{"compound": "forward reaction of the aqueous equilibrium Si(OH)3(OB(OH)2) + H2O2 ⇌ B(OH)3 + Si(OH)3(OOH)", "system": "un-ionized molecules at 1 M in pure water, without explicit solvation", "method": "LC-ωPBE-D3(BJ)/SMD//B3LYP-D4", "remark": "checked against only a few measurements", "Gibbs free energy of reaction at 25 °C [kJ/mol]": 15.5}
{"compound": "aq. reaction producing SiF4 + PH3 from HF + SiF3(PH2)", "system": "un-ionized molecules at 1 M in pure water, without explicit solvation", "method": "ωB97M-V/C-PCM//B3LYP-D4", "remark": "checked against only a few measurements", "Gibbs free energy of reaction at 25 °C [kJ/mol]": -106.4}
{"compound": "the aqueous reaction SiHF2(SiH3) + NH2OH → SiF2(ONH2)(SiH3) + H2", "system": "undissociated molecules at 1 mol/L in pure water, no explicit solvent", "method": "r2SCAN-D4/SMD//B3LYP-D4", "remark": "checked against only a few measurements", "Gibbs free energy of reaction at 25 °C [kJ/mol]": -85.6}
{"compound": "aq. reaction producing SiH(OH)(CH3)2 + H2O from SiH2(CH3)2 + H2O2", "system": "un-ionized molecules at 1 M in pure water, without explicit solvation", "method": "r2SCAN-D4/SMD//B3LYP-D4", "remark": "checked against only a few measurements", "Gibbs free energy of reaction at 25 °C [kJ/mol]": -426.8}
{"compound": "the aqueous reaction H2O2 + SiF(OH)(OSiH3)2 → SiF(OH)(OOH)(OSiH3) + SiH3(OH)", "system": "undissociated molecules at 1 mol/L in pure water, no explicit solvent", "method": "PBE0-D3(BJ)/SMD//B3LYP-D4", "remark": "checked against only a few measurements", "Gibbs free energy of reaction at 25 °C [kJ/mol]": 36.8}
{"compound": "aq. reaction producing ZnBr(OH)(H2O)2 + SeH2 from HBr + Zn(OH)(SeH)(H2O)2", "system": "un-ionized molecules at 1 M in pure water, without explicit solvation", "method": "DLPNO-CCSD(T)/CBS//B3LYP-D4 plus ωB97M-V/SMD solvation", "remark": "checked against only a few measurements", "Gibbs free energy of reaction at 25 °C [kJ/mol]": -55.0}
{"compound": "conversion of HF + Sn(OH)(CH3)2(OSn(OH)2(CH3)) to SnF(OH)(CH3)2 + Sn(OH)3(CH3) in water", "system": "un-ionized molecules at 1 M in pure water, without explicit solvation", "method": "PBE0-D3(BJ)/SMD//B3LYP-D4", "remark": "checked against only a few measurements; the continuum hydrates HF too weakly", "Gibbs free energy of reaction at 25 °C [kJ/mol]": -47.9}
{"compound": "aq. reaction producing CH3COOH + Ge(OGeH3)4 from CH3C(O)OOH + Ge(GeH3)(OGeH3)3", "system": "un-ionized molecules at 1 M in pure water, without explicit solvation", "method": "PBE0-D3(BJ)/SMD//B3LYP-D4", "remark": "checked against only a few measurements", "Gibbs free energy of reaction at 25 °C [kJ/mol]": -353.3}
{"compound": "aqueous reaction H10F2N4Si4 (SMILES F[Si]1(F)N[SiH2]N[SiH2]N[SiH2]N1) + H3PO4 → SiF2(OP(O)(OH)2)(NHSiH2NHSiH2NHSiH2NH2)", "system": "un-ionized molecules at 1 M in pure water, without explicit solvation", "method": "r2SCAN-D4/SMD//B3LYP-D4", "remark": "checked against only a few measurements", "Gibbs free energy of reaction at 25 °C [kJ/mol]": -45.7}
{"compound": "aq. reaction producing SiH3(CH3) + SiF(OH)2(ONH2) from NH2OH + SiF(OH)2(CH2SiH3)", "system": "un-ionized molecules at 1 M in pure water, without explicit solvation", "method": "ωB97M-V/C-PCM//B3LYP-D4", "remark": "checked against only a few measurements", "Gibbs free energy of reaction at 25 °C [kJ/mol]": -78.6}
{"compound": "the aqueous reaction HF + Ge(GeH3)3(OGeH3) → GeF(GeH3)2(OGeH3) + GeH4", "system": "undissociated molecules at 1 mol/L in pure water, no explicit solvent", "method": "ωB97M-V/C-PCM//B3LYP-D4", "remark": "checked against only a few measurements", "Gibbs free energy of reaction at 25 °C [kJ/mol]": -44.9}
{"compound": "H3PO4 + Cd(OH)(SeH)(H2O)2 → P(O)(OH)2(OCd(OH)(H2O)2) + SeH2 in water", "system": "un-ionized molecules at 1 M in pure water, without explicit solvation", "method": "ωB97M-V/SMD//B3LYP-D4", "remark": "checked against only a few measurements", "Gibbs free energy of reaction at 25 °C [kJ/mol]": 7.7, "electronic energy difference ΔEel (products minus reactants) [kJ/mol]": -12.0}
{"compound": "aq. reaction producing HCl + Si(OH)2(SiH3)(OSiH3) from HOCl + Si(OH)2(SiH3)2", "system": "un-ionized molecules at 1 M in pure water, without explicit solvation", "method": "r2SCAN-D4/SMD//B3LYP-D4", "remark": "checked against only a few measurements", "Gibbs free energy of reaction at 25 °C [kJ/mol]": -453.2}
{"compound": "reaction HF + Ga(OH)2(NHGaF2(H2O))(H2O) → Ga(OH)2(NH2)(H2O) + GaF3(H2O) in water", "system": "un-ionized molecules at 1 M in pure water, without explicit solvation", "method": "ωB97M-V/C-PCM//B3LYP-D4", "remark": "checked against only a few measurements", "Gibbs free energy of reaction at 25 °C [kJ/mol]": -24.8}
{"compound": "the aqueous reaction HCl + Al(OH)2(PH2)(H2O) → PH3 + AlCl(OH)2(H2O)", "system": "undissociated molecules at 1 mol/L in pure water, no explicit solvent", "method": "ωB97M-V/C-PCM//B3LYP-D4", "remark": "checked against only a few measurements", "Gibbs free energy of reaction at 25 °C [kJ/mol]": -132.0}
{"compound": "aq. reaction producing SiF3(OH) + GeH4 from HF + SiF2(OH)(GeH3)", "system": "un-ionized molecules at 1 M in pure water, without explicit solvation", "method": "r2SCAN-D4/SMD//B3LYP-D4", "remark": "checked against only a few measurements; the continuum hydrates HF too weakly", "Gibbs free energy of reaction at 25 °C [kJ/mol]": -132.4}
{"compound": "aq. reaction producing HCl + SiCl(OSiH3)3 from Cl2 + SiH(OSiH3)3", "system": "un-ionized molecules at 1 M in pure water, without explicit solvation", "method": "PBE0-D3(BJ)/SMD//B3LYP-D4", "remark": "checked against only a few measurements", "Gibbs free energy of reaction at 25 °C [kJ/mol]": -284.6}
{"compound": "aq. reaction producing NH3 + Si(NH2)2(OOH)(NHSiH3) from Si(NH2)3(NHSiH3) + H2O2", "system": "un-ionized molecules at 1 M in pure water, without explicit solvation", "method": "r2SCAN-D4/SMD//B3LYP-D4", "remark": "checked against only a few measurements", "Gibbs free energy of reaction at 25 °C [kJ/mol]": -40.9}
{"compound": "the aqueous reaction Br2 + Si2H6 → SiH3Br + SiH3Br", "system": "undissociated molecules at 1 mol/L in pure water, no explicit solvent", "method": "PBE0-D3(BJ)/SMD//B3LYP-D4", "remark": "checked against only a few measurements", "Gibbs free energy of reaction at 25 °C [kJ/mol]": -262.4}
{"compound": "aq. reaction producing HCl + SiH(GeH3)2(OGeH3) from HOCl + SiH(GeH3)3", "system": "un-ionized molecules at 1 M in pure water, without explicit solvation", "method": "PBE0-D3(BJ)/SMD//B3LYP-D4", "remark": "checked against only a few measurements", "Gibbs free energy of reaction at 25 °C [kJ/mol]": -303.2}
{"compound": "reaction of SiF3(OAl(OH)2(H2O)) with H3PO4 in water to give SiF3(OP(O)(OH)2) and Al(OH)3(H2O)", "system": "un-ionized molecules at 1 M in pure water, without explicit solvation", "method": "r2SCAN-D4/SMD//B3LYP-D4", "remark": "checked against only a few measurements", "Gibbs free energy of reaction at 25 °C [kJ/mol]": 52.1}
{"compound": "the aqueous reaction NH2OH + Si(GeH3)4 → Si(GeH3)3(ONH2) + GeH4", "system": "undissociated molecules at 1 mol/L in pure water, no explicit solvent", "method": "r2SCAN-D4/SMD//B3LYP-D4", "remark": "checked against only a few measurements", "Gibbs free energy of reaction at 25 °C [kJ/mol]": -29.5}
{"compound": "the aqueous reaction H14N6Si4 (SMILES N[Si]1(N)N[SiH2]N[SiH2]N[SiH2]N1) + H3PO4 → Si(NH2)2(OP(O)(OH)2)(NHSiH2NHSiH2NHSiH2NH2)", "system": "undissociated molecules at 1 mol/L in pure water, no explicit solvent", "method": "ωB97M-V/SMD//B3LYP-D4", "remark": "checked against only a few measurements", "Gibbs free energy of reaction at 25 °C [kJ/mol]": -50.1, "electronic energy difference ΔEel (products minus reactants) [kJ/mol]": -121.8}
{"compound": "the aqueous reaction S(O)2(OH)(OOH) + H16OSi10 (SMILES O[Si]12[SiH2][SiH]3[SiH2][SiH]([SiH2][SiH]([SiH2]3)[SiH2]1)[SiH2]2) → H2SO4 + H16O2Si10 (SMILES O[Si]12O[SiH2][SiH]3[SiH2][SiH]([SiH2][SiH]([SiH2]3)[SiH2]1)[SiH2]2)", "system": "undissociated molecules at 1 mol/L in pure water, no explicit solvent", "method": "DLPNO-CCSD(T)/CBS//B3LYP-D4 plus ωB97M-V/SMD solvation", "remark": "checked against only a few measurements", "Gibbs free energy of reaction at 25 °C [kJ/mol]": -524.6}
{"compound": "the aqueous reaction H2O2 + Si(OH)3(OGe(OH)3) → Si(OH)3(OOH) + Ge(OH)4", "system": "undissociated molecules at 1 mol/L in pure water, no explicit solvent", "method": "ωB97M-V/C-PCM//B3LYP-D4", "remark": "checked against only a few measurements", "Gibbs free energy of reaction at 25 °C [kJ/mol]": 22.8}
{"compound": "exchange reaction Si(OH)3(OGa(OH)2(H2O)) + H3PO4 → P(O)(OH)2(OGa(OH)2(H2O)) + Si(OH)4 in aqueous medium", "system": "un-ionized molecules at 1 M in pure water, without explicit solvation", "method": "ωB97M-V/SMD//B3LYP-D4", "remark": "checked against only a few measurements", "Gibbs free energy of reaction at 25 °C [kJ/mol]": -25.1, "electronic energy difference ΔEel (products minus reactants) [kJ/mol]": -24.5}
{"compound": "aq. reaction producing TiF3(OOH) + Ti(OH)3(NH2) from H2O2 + Ti(OH)3(NHTiF3)", "system": "un-ionized molecules at 1 M in pure water, without explicit solvation", "method": "DLPNO-CCSD(T)/CBS//B3LYP-D4 plus ωB97M-V/SMD solvation", "remark": "checked against only a few measurements", "Gibbs free energy of reaction at 25 °C [kJ/mol]": -105.6}
{"compound": "aq. reaction producing CH3COOH + GeF(OH)2(OGeH3) from CH3C(O)OOH + GeF(OH)2(GeH3)", "system": "un-ionized molecules at 1 M in pure water, without explicit solvation", "method": "LC-ωPBE-D3(BJ)/SMD//B3LYP-D4", "remark": "checked against only a few measurements", "Gibbs free energy of reaction at 25 °C [kJ/mol]": -358.3}
{"compound": "aq. reaction producing NH3 + P(O)(OH)2(OHfF3) from H3PO4 + HfF3(NH2)", "system": "un-ionized molecules at 1 M in pure water, without explicit solvation", "method": "DLPNO-CCSD(T)/CBS//B3LYP-D4 plus ωB97M-V/SMD solvation", "remark": "checked against only a few measurements", "Gibbs free energy of reaction at 25 °C [kJ/mol]": -84.9}
{"compound": "the aqueous reaction HF + SiF3(SiH2PH2) → SiF4 + SiH3(PH2)", "system": "undissociated molecules at 1 mol/L in pure water, no explicit solvent", "method": "ωB97M-V/C-PCM//B3LYP-D4", "remark": "checked against only a few measurements", "Gibbs free energy of reaction at 25 °C [kJ/mol]": -132.8}
{"compound": "aq. reaction producing H2SO4 + SiH2(OH)(GeH3) from S(O)2(OH)(OOH) + SiH3(GeH3)", "system": "un-ionized molecules at 1 M in pure water, without explicit solvation", "method": "LC-ωPBE-D3(BJ)/SMD//B3LYP-D4", "remark": "checked against only a few measurements", "Gibbs free energy of reaction at 25 °C [kJ/mol]": -433.4}
{"compound": "conversion of HCl + Hf(OH)3(OHfF2(OH)) to HfF2Cl(OH) + Hf(OH)4 in water", "system": "un-ionized molecules at 1 M in pure water, without explicit solvation", "method": "ωB97M-V/C-PCM//B3LYP-D4", "remark": "checked against only a few measurements", "Gibbs free energy of reaction at 25 °C [kJ/mol]": -20.5}